| Compound | Symmetry | Case | Theory | Remark | Result |
|---|---|---|---|---|---|
| amorphous GaZnO_x (Ga/Zn = 2/1) | - | O atom (neighbours Ga at 1.85 Å (which has 4 O), Ga at 1.87 Å (4 O), Ga at 2.20 Å (5 O), Zn at 2.28 Å (6 O)), non-defective cell, melt-quench realization 1, spectrum broadened by 1 eV, photon energies calibrated using the experimental ZnO peak | r2SCAN with a full core hole | such values missed their lab check; a learned potential made the glass | onset of the O K-edge absorption (where the cross-section reaches 0.25 Mb) 532.68 eV; centroid of the O K-edge absorption (over 528 to 548 eV) 538.65 eV; peak energy of the O K-edge absorption (the only peak) 534.8 eV |
| the reaction CH3N* → CH3* + N* on Al-terminated D023-ZrAl3(110) | - | - | harmonic transition-state theory on RPBE//rev-vdW-DF2 | - | log10 of the forward rate constant in s⁻¹ (200 °C) -1.9; log10 of the forward rate constant in s⁻¹ (300 °C) 1.0; log10 of the forward rate constant in s⁻¹ (400 °C) 3.0; log10 of the backward rate constant in s⁻¹ (300 °C, per site at unit coverages) -3.6 |
| TiSi2 | Fddd | free-standing 1.24 nm thick (111) film, with a the shortest axis and c the longest, 20 atomic layers, both faces Si-terminated and cut 0.28 Å above the next Si layer, with 4.4 O atoms/nm² adsorbed in an ordered layer on the top face | RPBE on rescaled r2SCAN geometries | not checked against measurements; partly reconstructed from the ideal cut; for the clean film: partly reconstructed from the ideal cut | adsorption energy per O atom (against ½ O2, negative if bound, without zero-point energy) -3.40 eV |
| P absorbed interstitially just beneath the CoSi2(110) surface with Co/Si termination | - | 1.2 P nm⁻², minimum-energy site for 2.15 Å ≤ depth ≤ 4.3 Å | BEEF-vdW on rescaled rev-vdW-DF2 geometries | the same calculation in rev-vdW-DF2 missed its lab check on pure metals | absorption energy (P taken from gaseous PH3 minus 3/2 H2, negative if exothermic) 2.18 eV; energy relative to P on the surface 3.15 eV |
| 4H-SiC(000-1) terminated by one H per top-layer C atom, after adsorption of 12.2 O nm⁻² | - | reaction 1/2 O2(g) → O(surface), periodic surface cell, 0.98 nm² in area | HSE06//r2SCAN+rVV10 | r2SCAN+rVV10 missed its lab check on metals; a rebuilt layer, which a real surface needn't reach; on the hexagonally stacked one of this polytype's two terraces | mean reaction energy (from zero up to this coverage) -3.03 eV; mean reaction energy (from 6.1 per nm² up to this coverage) -3.81 eV |
| zinc-blende InSb | F-43m | vanadium (V, which isn't a vacancy) on In's site, in the growth that favours it most, with chemical potentials relative to the elements of -0.36 eV for V and -0.29 eV for In | r2SCAN+rVV10 with HSE06 band edges | an unsure finite-size correction; not checked against measurements | formation energy with Fermi level at valence band top (charge 0) 1.19 eV; formation energy with Fermi level at valence band top (charge -1) 1.94 eV; formation energy with Fermi level in mid gap 1.19 eV |
| GaN (gallium(III) nitride) | - | Mg_Ga-F_i, charge -1, spin 1/2, about Cs symmetry, nucleus: Ga with 4 N at 1.95 to 1.96 Å, 1.95 Å from the atom with the most spin, mean of 2 alike | PBEsol on HSE06 geometries | the isotropic part lacks core polarization | isotropic ⁶⁹Ga hyperfine coupling a -65.8 MHz; axial ⁶⁹Ga hyperfine coupling b (A∥ = a + 2b) -1.40 MHz |
| Li-doped ZnTe (F-43m, 2.8×10²⁰ cm⁻³, 1.56% of Zn sites substituted) | - | ordered doping with neutral centers, lattice parameters constrained to undoped r2SCAN+rVV10 values, excluding spin-orbit coupling | DFT-r2SCAN | the same calculation in HSE06 missed its lab check | computed change in the band gap on doping (between the host-like band edges) 0.005 eV |
| CrO2Cl2 + Si2Cl6 → CrO2(SiCl3)Cl + SiCl4 (silylation, gas phase) | - | - | ωB97X-D3(BJ) | a species has a lower, rearranged form | Cr-Si distance (new bond in the first product) 2.37 Å; Cr-Si Mayer bond order (new bond in the first product) 0.80; Hirshfeld charge on the Cr in the first product 0.58 e |
| gaseous RhCp(CO)(PMe3) | - | name: carbonyl(cyclopentadienyl)(trimethylphosphine)rhodium | G0W0@ωB97X-D3(BJ)//ωB97X-D3(BJ) | not checked against measurements | binding energy of occupied level 13 (counted from the highest, with levels of like energy grouped) 14.3 eV; binding energy of occupied level 14 (counted from the highest, with levels of like energy grouped) 14.5 eV; binding energy of occupied level 15 (counted from the highest, with levels of like energy grouped) 14.5 eV; binding energy of occupied level 16 (counted from the highest, with levels of like energy grouped) 14.8 eV; binding energy of occupied level 17 (counted from the highest, with levels of like energy grouped) 15.2 eV; binding energy of occupied level 18 (counted from the highest, with levels of like energy grouped) 15.2 eV |
| GaAlAs2 (P-4m2) with Be on 12.5% of the Ga sites (1.4×10²¹ cm⁻³) | - | ordered alloy, periodic array of neutral dopants, at the undoped r2SCAN lattice, no spin-orbit coupling | HSE06 on r2SCAN geometries | not checked against measurements | Fermi level below the valence band edge (undoped host with as many holes in rigid bands) 0.292 eV; density of states at the Fermi level (undoped host with as many holes in rigid bands) 7.4e+21 per eV per cm³ |
| transfer of 2 VF5 units from the solid to the gas phase as V2F10 | - | chain structure, space group Pnma, 8 formula units per primitive cell | rev-vdW-DF2 | this method missed its lab check on differences between like compounds; this functional's sublimation energies depend on the pseudopotentials | sublimation enthalpy at 298 K 56.6 kJ/mol |
| amorphous GaZnO_x (Ga/Zn = 1/1) | - | O atom (bonded to 2 Ga and 1 Zn at 1.81 to 1.94 Å), defect-free, melt-quenched sample 8 | r2SCAN with semicore states | such values missed their lab check; a learned potential made the glass | quadrupole coupling C_Q of ¹⁷O 4.31 MHz |
| ordered Hf0.5Zr0.5O2 | Pc, No. 7 | Al_Hf-F_O, polar orthorhombic phase, Hf and Zr in alternate (001) planes, charge +1, spin 1/2, on the O site with 2 Hf and 1 Zr at a mean 2.11 Å, about C1 symmetry, nucleus: Zr with 7 O at 2.02 to 2.43 Å, 2.43 Å from the atom with the most spin | r2SCAN on HSE06 geometries | a lower, rearranged state exists | quadrupole coupling eQVzz/h of ⁹¹Zr -49.2 MHz; net spin on the atom (in its Voronoi cell) -0.009 electrons |
| pristine W(110) slab | - | band of the bend of CH bonded to two C and Ru (the 5th highest in wavenumber of 6 such; 2 modes per cell) at the reacting site after the step RuCp2 → Ru(C5H5)* + C5H5*, computational cell 1.1 nm² in area | r2SCAN+rVV10 | not checked against measurements; the product may have lower forms | infrared intensity (per cell, field normal to the surface) 0.2 km/mol |
| α-cristobalite SiO2(101) surface with 4.9 single silanol groups per nm² | - | band of the antisymmetric Sn-N stretch of N bonded to two C and Sn (mixed with the skeletal bend at N bonded to two C and Sn; 2 modes per cell) at the reacting site after the step O-SiMe3* + Sn(NMe2)4 → O-Sn(NMe2)3* + SiMe3(NMe2) (earlier: SiMe3(NMe2) binds at O-H and loses NMe2 as HNMe2), computational cell 1.6 nm² in area | DFT-PBEsol | such values missed their lab check in r2SCAN+rVV10; the product may have lower forms | harmonic wavenumber (intensity-weighted mean) 504 cm-1 |
| (111) surface of SrF2 | - | reaction Sr(C2H5)* + F* + C2H6(g) → Sr(C2H5)2* + HF(g) at a top Sr atom (originally bonded to 7 F), periodic surface cell, 1.29 nm² in area | rev-vdW-DF2//r2SCAN+rVV10 | not checked against measurements | reaction energy of the ligand's uptake 3.27 eV |
| Mo(110)-(2×1) with 0.5 ML of O in threefold hollow sites | - | C atom (bonded to 2 H and 2 C; one of 2 alike) of intact adsorbed BuNH2, 0.89 nm⁻² coverage | r2SCAN ΔSCF on r2SCAN+rVV10 geometries | not checked against measurements | initial-state part of the C 1s shift (relative to C bonded to 2 H and 2 C in gaseous BuNH2, a mean over 2 such atoms, after adding the adsorbate-free surface's work function) 1.17 eV |
| an extra Ni atom in organosilicate glass (SiCOH) with one methyl group to each Si | - | charge -1, mean over cells' lowest sites | DFT-r2SCAN | this method missed its lab check; the glass is a bond-switching model | distance from Ni to its nearest atom 1.81 Å |
| zircon-type ZrSiO4 | - | P_Si-H_i, charge 0, Cs symmetry, local vibrational mode: the 2nd highest of 5, a bend or wag of H across its bond to P | PBEsol at r2SCAN's lattice | - | harmonic wavenumber 1415 cm-1 |
| amorphous InGaO_x (In/Ga = 1/5) | - | Ga atom (neighbours O at 1.85, 1.85 and 1.85 Å; H at 1.59 Å; nearest metal Ga at 2.96 Å; 1.59 Å from the defect) at interstitial H (charge -1; as H on metal; nearest metals Ga at 1.6 Å, In at 2.3 Å, Ga at 3.0 Å, In at 3.1 Å and Ga at 3.2 Å) | r2SCAN ΔSCF | not checked against measurements; a learned potential made the glass; usually not the lowest form at this charge; without the cell's charged background, about 0.2 eV higher per unit of positive charge | core-level Ga 2p binding-energy shift (relative to its element's mean in the defect-free film) -0.24 eV |
| amorphous InGaO_x (In/Ga = 1/2) | - | O atom (bonded to 1 In and 2 Ga; 3.50 Å from the defect) at interstitial H (charge +1; as a hydroxyl; nearest metals Ga at 2.3 Å, Ga at 2.4 Å, In at 2.5 Å, Ga at 3.0 Å and In at 3.0 Å) | HSE06 on r2SCAN geometries | such values missed their lab check; a learned potential made the glass | quadrupole coupling C_Q of ¹⁷O 5.59 MHz |
| zinc-blende GaAs | F-43m | As on Ga's site next to B on Ga's site, charge +1, spin 1/2, about Cs symmetry, nucleus: Ga with 4 As at 2.45 to 2.49 Å, 5.72 Å from the atom with the most spin | DFT-HSE06 | the isotropic part lacks core polarization | principal ⁶⁹Ga hyperfine value (smallest in size) 104 MHz; principal ⁶⁹Ga hyperfine value (middle in size) 104 MHz; principal ⁶⁹Ga hyperfine value (largest in size) 119 MHz |
| solid Hf(C8H13O3)4 (C8H13O3 has SMILES CC([O-])=CC(=O)OC(C)(C)C) | - | molecular solid, space group: I41/a, formula units per primitive cell: 2, packing: hypothetical, from the Zr analog | r2SCAN+rVV10//rev-vdW-DF2 | the same calculation in rev-vdW-DF2 missed its lab check on differences between like compounds; melting and decomposition are ignored; a very soft mode may overstate the entropy and pressure | log10 of the vapor pressure in Pa (25 °C) -14.0; log10 of the vapor pressure in Pa (200 °C) -0.9; log10 of the vapor pressure in Pa (250 °C) 1.2; log10 of the vapor pressure in Pa (300 °C) 2.9 |